DFT results

According to PBEsol ΔSCF on r2SCAN+rVV10 geometries, a surface In atom (bonded to 5 O; 1.5 Å below the adsorbate-free surface's top heavy atom) beside the adsorbed product of the step O-H* + Si2Cl6 → O-Si(SiCl3)Cl2* + HCl (SiCl3 = trichlorosilyl) on bixbyite (Ia-3) In2O3 with a hydroxylated (111) face carrying bridging OH at an areal density of 3.4 nm⁻² (coverage 0.56 per nm²) (remark: its lab check passed, but had no case like this; its calibration, in a metal, may not carry over; the product may have lower forms) has a core-level In 3d5/2 binding energy (from the vacuum level of the adsorbate-free surface, calibrated to one measured line) of 448.66 eV.
According to r2SCAN ΔSCF on r2SCAN+rVV10 geometries, a surface In atom (bonded to 3 P, and to O of the adsorbate; 2.5 Å below the adsorbate-free surface's top heavy atom) beside intact adsorbed O2 on clean InP(110) surface (coverage 0.68 per nm²) (remark: its lab check passed, but had no case like this; its calibration, in a metal, may not carry over; a bond of the surface opens) has a core-level In 3d5/2 binding energy (from the vacuum level of the adsorbate-free surface, calibrated to one measured line) of 449.37 eV.